When crystalline W3Zr on amorphous Al2O3 is calculated with r²SCAN with HSE06 band edges (remark: a learned potential made the glass; doubtful), the barrier height Φ_Bp is 4.546 eV. When dicobalt silicide (001) deposited on molybdenum trioxide (100) is calculated with r²SCAN+rVV10 (remark: this method failed a lab check: work of separation), the ideal work of separation (W_sep) is 1.31 J/m². When a ruthenium(0001)/lead fluoride (111) (fluorite type) stack is calculated with r²SCAN+rVV10 with HSE06 band edges, the barrier height Φ_Bn is 2.43 eV. When silver indium sulfide (110) deposited on cadmium silicon arsenide (110) is calculated with r²SCAN+rVV10, the ideal work of adhesion is 1.36 J/m², the smallest atom-to-atom distance between the two slabs is 2.19 Å and the dipole-induced energy shift at the interface is 0.28 eV.